Calculated properties

pristine Re(0001) surface, etch step ClF3(g) → ClF (on 3 Re) + F (on 1 Re) + F (on 3 Re) (ClF3 breaking its Cl-F bond), 1.05 nm² cell by rev-vdW-DF2//r²SCAN+rVV10 (remark: not checked against measurements) → ΔE from the separated reactants to the product -6.60 eV
3C-SiC (space group F-43m, #216), carbon divacancy (v_C–v_C), 3C polytype, charge +1, spin 1/2, about Cs symmetry by HSE06 hybrid DFT → total spin population on the C atoms 0.35 electrons, total spin population on the Si atoms 0.65 electrons
dissociative attachment (e + Ca(OH) → OH⁻ + Ca, gas phase) by r²SCAN-D4//ωB97X-D3(BJ) (remark: not checked against measurements) → thermodynamic threshold energy at 0 K 2.77 eV
low-density a-InGaZnO₄ (ρ = 4.75 g/cm³), O atom (neighbours Zn at 1.95 Å (which has 4 O), Zn at 2.00 Å (4 O), Zn at 2.05 Å (4 O), In at 2.06 Å (6 O)), defect-free, quenched sample 3, 1 eV broadening, energy scale calibrated to ZnO's measured peak by r²SCAN with a full core hole (remark: such values missed their lab check; a learned potential made the glass) → O K-edge onset energy (σ = 0.25 Mb) 531.88 eV, absorption-weighted mean photon energy ⟨E⟩ at the O K edge from 528 to 548 eV 538.81 eV, location of the 1st of 5 maxima in the O K-edge absorption cross-section 534.1 eV, photon energy of O K-edge absorption peak 2 of 5 537.4 eV, O K-edge absorption peak energy (3rd of 5 peaks) 540.2 eV, O K-edge XAS peak position (4th of 5 peaks) 543.2 eV
vapor-phase conversion of Ti(CH₃)Cl₃ and Si₂H₆ into TiH(CH₃)Cl₂ and SiH₃SiH₂Cl by exchange of ligands by PW6B95-D3(BJ)//ωB97X-D3(BJ) (remark: not checked against measurements) → ΔrH(298 K) 107.3 kJ mol⁻¹
hydrogenated amorphous carbon (a-C:H) with 36% H (modelled as C96H54), one CO2 molecule, at one cell's lowest site, centred 2.8 Å from the nearest atom of the undisturbed glass, closest contact O to H 2.45 Å, at rest by r²SCAN+rVV10 (remark: the glass is a bond-switching model; for the intact gas, which may also react with the glass) → harmonic wavenumber ν̃ of the highest-frequency guest mode in a rigid glass matrix 2400 cm-1, guest harm. vib. freq. (2nd highest, glass fixed) 1350 cm-1, 3rd highest guest harmonic frequency in the frozen-host approximation 630 cm-1, 4th highest harmonic vibrational wavenumber of the guest in the rigid glass 630 cm-1, 5th highest harmonic vibrational wavenumber of the guest in the rigid glass 110 cm-1, 6th highest harmonic vibrational wavenumber of the guest in the rigid glass 80 cm-1
clean TiN(100), reaction C2H5O* + H2O → EtOH + OH* at a full inhibitor layer of ethanol (bound by EtOH → C2H5O* + ½ H2; 6.7 per nm²), 1.78 nm² cell, gas at 10 Pa by transition-state theory on rev-vdW-DF2//r²SCAN+rVV10 (remark: r2SCAN+rVV10 missed its lab check on layers' densities and losses; the reference surface relaxed to a lower form) → Ea(from adsorbed state, 250 °C) in the Arrhenius rate law 0.11 eV, decadic logarithm of the rate coefficient in s⁻¹ for reaction out of the adsorbed state at 250 °C 11.9, Ea for desorption of the gaseous product (Arrhenius, 250 °C) 1.10 eV, log10[k_des(product) (s⁻¹)] at 250 °C 7.5, log10 of the fraction of impinging molecules that react at 250 °C -3.1
adsorbed SiCl₂OC(CH₃)(CHC(CH₃)(O)) on CoSi₂(111) with Si termination by optB88-vdW//rev-vdW-DF2 (remark: the same calculation in rev-vdW-DF2 missed its lab check) → ΔEf (references: CH₄(g), H₂O(g), SiH₄(g), HCl(g), H₂(g)) 1.26 eV
rutile-phase TiO₂, (100) film strained 25% of the way to the lattice of WO2, space group C2, the ideal rutile cell's axes by DFT (PBEsol) (remark: not checked against measurements; its symmetry isn't settled) → lattice parameter a 4.580 Å, b 4.667 Å, c lattice parameter 2.897 Å, unit-cell volume per formula unit (V/Z) 30.96 Å³
step in which adsorbed MoF₆ and adsorbed Zn react to give adsorbed MoF₅ and adsorbed ZnF on Mo(110) by r²SCAN+rVV10//rev-vdW-DF2 (remark: this method puts whole depositions too far uphill; an adsorbed state has a lower form, perhaps behind a barrier) → ΔrE for separately adsorbed species -1.55 eV
an isolated pair of neutral C and Xe atoms, lowest electronic state found by scalar-relativistic r²SCAN → highest occupied orbital eigenvalue εH at 1.6 Å -4.94 eV, highest occupied orbital eigenvalue εH at 1.8 Å -5.04 eV, highest occupied orbital eigenvalue εH at 2 Å -5.19 eV, highest occupied orbital eigenvalue εH at 2.2 Å -5.38 eV, highest occupied orbital eigenvalue εH at 2.4 Å -5.57 eV
splitting of the silicon model compound Si(SiH₃)₂F-SiH₃ at the Si-Si bond by HF in water, 3 further explicit waters, etchant at 1 mol/L, associative path by ωB97M-V/SMD//B3LYP-D4 (remark: this method missed its lab check; the vibrations don't confirm a saddle) → largest free energy barrier at 25 °C measured from the reactants or any preceding minimum 89.9 kJ mol⁻¹, common logarithm of the transition-state theory (TST) rate per bond per second in 1 molar etchant at 25 °C -3.0, log_10 of the per-bond second-order Eyring rate constant (M⁻¹ s⁻¹) at 25 °C in the dilute limit -3.0
CH₃N(C)CH₂C* fragmentation step giving CH₃NC* + CH₂C* on a CoAl(110) slab with an Al/Co mixed termination by harmonic transition-state theory on rev-vdW-DF2 (remark: this method missed its lab check on barriers) → log10 of the rate constant of the forward reaction in s⁻¹ at 200 °C 4.2, log10 of the rate constant of the forward reaction in s⁻¹ at 300 °C 6.0, log10 of the rate constant of the forward reaction in s⁻¹ at 400 °C 7.3, log10 of the backward rate constant in site⁻¹ s⁻¹ at 300 °C and unit coverages 2.5
α-Al₂O₃, O-O pair (Oᵢ–Oᵢ), charge +1, spin 1/2, about C1 symmetry, nucleus: O with 4 Al at 1.84 to 2.05 Å, 2.25 Å from the atom with the most spin by PBEsol on HSE06 geometries → ¹⁷O Fermi contact term -20.1 MHz, oxygen-17 anisotropic hyperfine constant b, defined by A∥ = a + 2b -18.4 MHz, ¹⁷O NQCC 1.58 MHz, site spin magnetisation (Voronoi-cell integration) 0.111 electrons
N adsorbed on clean Ge(100)-p(2×2) with tilted dimers, 6.3 atoms/nm², reaction NH3(g) → N(surface) + 3/2 H2(g), 1.28 nm² cell by RPBE//r²SCAN+rVV10 (remark: r2SCAN+rVV10 missed its lab check on metals; a rebuilt layer, which a real surface needn't reach) → ΔEr averaged over coverage from 0 to this value 1.33 eV
slab model of the orthorhombic Pca21 Hf₀.₅Zr₀.₅O₂ (111) surface (free-standing, 8 cation layers), polar axis c, Hf and Zr in alternate planes, with 4 H2O taken up on each face and 1 × (H⁺ taken off on the positive face and H⁺ added on the negative face) per 45 Å² cell by r²SCAN+rVV10 (remark: not checked against measurements) → layer-averaged cation Bader charge (cation layer 1, numbered from the positive face of the polarisation) 2.67 e, layer-averaged cation Bader charge (cation layer 2, numbered from the positive face of the polarisation) 2.68 e, layer-averaged cation Bader charge (cation layer 3, numbered from the positive face of the polarisation) 2.67 e, layer-averaged cation Bader charge (cation layer 4, numbered from the positive face of the polarisation) 2.67 e, layer-averaged cation Bader charge (cation layer 5, numbered from the positive face of the polarisation) 2.67 e, layer-averaged cation Bader charge (cation layer 6, numbered from the positive face of the polarisation) 2.67 e
Tl-doped InGaZnO₄ (R3m, 25% of Ga sites substituted, 3.1×10²¹ cm⁻³), crystal with Ga and Zn in separate layers, periodic array of neutral dopants, at the undoped r2SCAN lattice, no spin-orbit coupling by TASK on r²SCAN geometries (remark: the same calculation in HSE06 missed its lab check) → calculated change in the gap between the host-like VBM and CBM on doping -0.550 eV
SiO2 on Si(001) under 1.5% biaxial compression, O atom (bonded to 2 Si at 1.61 Å with an angle of 142°; 5.8 Å into the amorphous SiO2 from the interface) in a stack by HSE06 hybrid DFT (remark: one small model of the interface) → q_O (IAO, ground state) -0.93 e
nonpolar orthorhombic Pbcn polymorph of HfO₂ in which Al occupies 12.5% of the metal positions and F occupies 6.25% of the anion positions, stress-free, one quasi-random Hf28Al4O60F4 cell by r2SCAN meta-GGA (remark: not checked against measurements; a more distorted form of the stress-free polar phase is lower) → energy relative to the polar o-phase (Pca2_1) -39.5 meV per formula unit
gas-phase reaction In(OEt)3 → In(OH)(OEt)2 + C2H4 by r²SCAN-D4//PBE0-D3(BJ) (remark: not checked against measurements) → ΔH_rxn at 298 K 60.8 kJ mol⁻¹
detachment of CH₂CHCH from surface-bound Co(CH₂CHCH), with both CH₂CHCH and Co staying adsorbed, on Co/Si-terminated CoSi(100) by rev-vdW-DF2 → Co–C distance in the transition state, breaking bond 2.48 Å, magnitude of the TS imaginary frequency with the slab atoms held fixed 64 cm-1, net atomic Bader charges summed over the adsorbate in the transition state -1.02 e, E_ZPE(TS) − E_ZPE(IS) -0.07 eV
Ga,F-codoped polar orthorhombic ZrO₂ (Pca2₁) with Ga on 3.12% of cation sites and F on 1.56% of anion sites, stress-free, one quasi-random Zr31GaO63F cell, uniform polarization reversal with the polar and spacer layers swapping roles by DFT-LDA (remark: not checked against measurements) → energy difference between the reversed and initial states at fixed dopant positions 16.2 meV per formula unit, switched charge density along c divided by two (Ps) 53.3 μC/cm2
atomic Cl adsorbed on Ru/Si-terminated CsCl-type RuSi(110) by rev-vdW-DF2 → minimum adsorbate–surface Cl–Ru distance 2.58 Å
HfF₄(100), ligand transfer F* + SiCl4 → Cl* + SiFCl3, which hands Cl to a top Hf atom (originally bonded to 6 F), 1.52 nm² cell by transition-state theory on ωB97M-V//r²SCAN+rVV10 (remark: r2SCAN+rVV10 missed its lab check on barriers) → log10 of the pseudo-first-order rate constant in s⁻¹ per free site, from the gas at 1 Torr and 150 °C -3.4, log10 of the pseudo-first-order rate constant in s⁻¹ per free site, from the gas at 1 Torr and 250 °C -2.6, log10 of the pseudo-first-order rate constant in s⁻¹ per free site, from the gas at 1 Torr and 350 °C -2.1, log10 of the surface reaction rate constant in s⁻¹ at 150 °C, from the adsorbed state 1.6, log10 of the surface reaction rate constant in s⁻¹ at 250 °C, from the adsorbed state 3.5, log10 of the surface reaction rate constant in s⁻¹ at 350 °C, from the adsorbed state 4.8